Computed values

Task: estimate the RPBE ΔSCF on r²SCAN+rVV10 geometries result for a surface Mo atom (bonded to H and 10 Mo, and to Si of the adsorbate; level with the adsorbate-free surface's top heavy atom; one of 2 alike) beside the adsorbed product of the step SiH2Cl2 → SiH2Cl* + Cl* on Mo(110) (clean surface) (coverage 0.89 per nm²) (remark: its lab check passed, but had no case like this; the product may have lower forms).
Answer: Mo 3d5/2 core-level binding energy relative to EF (calibrated against one experimental peak) 227.68 eV and Mo 3d5/2 CLS relative to the substrate component -0.22 eV